DFT results

monoclinic BaBiO3 (C2/m), +1% biaxial strain in the (001) plane; r2SCAN; minimum optical phonon frequency ω_min at the Γ point (imaginary modes negative): 39.37 cm^-1
BaSr2O3 (Immm); HSE06; minimum optical phonon frequency ω_min at the Γ point (imaginary modes negative): 78.86 cm^-1
Ga3InP3Sb (Amm2); r2SCAN; minimum optical phonon frequency ω_min at the Γ point (imaginary modes negative): 55.01 cm^-1
Ag2SnGeBr6 (R3), uniaxially strained by -3% along [0001]; PBEsol; minimum optical phonon frequency ω_min at the Γ point (imaginary modes negative): 31.75 cm^-1
KHBr2 (R-3m), uniaxially strained by -3.6% along [1-100]; HSE06; minimum optical phonon frequency ω_min at the Γ point (imaginary modes negative): 51.35 cm^-1
YZrSb (P4/nmm); r2SCAN; minimum optical phonon frequency ω_min at the Γ point (imaginary modes negative): 88.98 cm^-1
Na4BaSb2 (R-3m); HSE06; minimum optical phonon frequency ω_min at the Γ point (imaginary modes negative): 57.63 cm^-1
Hg2PtCu3 (P-3m1); PBEsol; minimum optical phonon frequency ω_min at the Γ point (imaginary modes negative): 60.64 cm^-1
Hf4NbVC6 (C2/m); HSE06; minimum optical phonon frequency ω_min at the Γ point (imaginary modes negative): 85.35 cm^-1
Sr3InO (Pm-3m); r2SCAN; minimum optical phonon frequency ω_min at the Γ point (imaginary modes negative): 82.24 cm^-1
TiSe2I2 (C2/m); HSE06+D3; minimum optical phonon frequency ω_min at the Γ point (imaginary modes negative): 48.79 cm^-1
NiGe (P63/mmc); PBEsol; minimum optical phonon frequency ω_min at the Γ point (imaginary modes negative): 172.4 cm^-1
Y2Ag2Se3S (Cm), at 8 GPa; r2SCAN; minimum optical phonon frequency ω_min at the Γ point (imaginary modes negative): 43.40 cm^-1; relative permittivity εr (electronic contribution, averaged over directions): 7.912; polarization-averaged long-wavelength refractive index: 2.813
Cu4SnSiS6 (Cm), -3.6% biaxial strain in the (001) plane; HSE06; minimum optical phonon frequency ω_min at the Γ point (imaginary modes negative): 65.03 cm^-1
TaCo2Cu (P4/mmm); PBEsol; minimum optical phonon frequency ω_min at the Γ point (imaginary modes negative): 145.9 cm^-1; 300 K lattice-scattering resistivity in the basal plane: 10.34 μΩ cm; c-axis resistivity due to electron-phonon scattering at 300 K: 9.699 μΩ cm; EPC constant λ: 0.067; electron mean free path λ (300 K): 39.83 nm
Sb4S5 (P2_1); r2SCAN+D3(BJ); minimum optical phonon frequency ω_min at the Γ point (imaginary modes negative): 24.41 cm^-1